{"compound": "amorphous HfO2 film on amorphous Al2O3", "system": "Hf atom (bonded to 5 O at 1.89 to 2.37 Å; 1.7 Å from the defect's centre; 0.5 Å into the amorphous HfO2 from the interface) at an O vacancy (charge 0; 0.5 Å into the amorphous HfO2 from the interface) in a stack", "method": "HSE06", "remark": "one small model of the interface", "net charge on Hf from ground-state IAO population analysis [e]": 1.34}
{"compound": "monoclinic HfO2(001) on amorphous SiO2", "system": "Hf atom (bonded to 6 O at 1.90 to 2.42 Å; 2.1 Å from the defect's centre; 1.5 Å into the monoclinic HfO2 from the interface) at an O vacancy (charge 0; 3.4 Å into the monoclinic HfO2 from the interface) in a stack", "method": "HSE06", "remark": "one small model of the interface", "net charge on Hf from ground-state IAO population analysis [e]": 1.27}
{"compound": "amorphous HfO2 on monolayer WS2", "system": "Hf atom (bonded to 5 O at 1.93 to 2.12 Å; 2.5 Å from the defect's centre; 2.0 Å into the amorphous HfO2 from the interface) at an O vacancy (charge +2; 2.1 Å into the amorphous HfO2 from the interface) in a stack", "method": "HSE06 on HSE06+D3(BJ) geometries", "remark": "one small model of the interface; includes a wider rearrangement of the stack", "net charge on Hf from ground-state IAO population analysis [e]": 1.54}
{"compound": "amorphous HfO2 on single-layer WSe2", "system": "Hf atom (bonded to 6 O at 1.94 to 2.55 Å; 1.9 Å from the defect's centre; 2.4 Å into the amorphous HfO2 from the interface) at an O vacancy (charge 0; 4.2 Å into the amorphous HfO2 from the interface) in a stack", "method": "HSE06 on HSE06+D3(BJ) geometries", "remark": "one small model of the interface", "net charge on Hf from ground-state IAO population analysis [e]": 1.32}